First-principles data

GeO2/Ge(001) structure after nitridation, Ge atom (bonded to 1 F at 1.75 Å and 3 Ge at 2.40 to 2.44 Å; bonded to the added F; 1.1 Å into the Ge from the interface) at a Ge dangling bond (backed by three Ge) with added F (charge 0; 0.7 Å into the Ge from the interface) in a stack by HSE06 ΔSCF (remark: atoms' shifts narrowly missed their lab check; one small model of the interface) -> germanium 2p core-electron binding energy relative to its average inside the Ge with the defect absent 0.61 eV
Si0.5Ge0.5 grown pseudomorphically on Si(001), Ge atom (bonded to 1 Si at 2.40 Å and 2 Ge at 2.44 to 2.58 Å; 2.1 Å from the defect's centre; 6.3 Å into the Si0.5Ge0.5 from the interface) at a Si vacancy (charge 0; 4.9 Å into the Si0.5Ge0.5 from the interface) in a stack by PBEsol ΔSCF on HSE06 geometries (remark: atoms' shifts narrowly missed their lab check; one small model of the interface) -> Ge 2p binding energy shift referenced to the average in the interior of defect-free Si0.5Ge0.5 -0.20 eV, initial-state (IS) core-level shift ΔE_IS of Ge 2p, with the mean binding energy inside the defect-free Si0.5Ge0.5 taken as zero 0.04 eV, final-state shift ΔE_fin(Ge 2p) relative to the defect-free Si0.5Ge0.5 interior mean -0.24 eV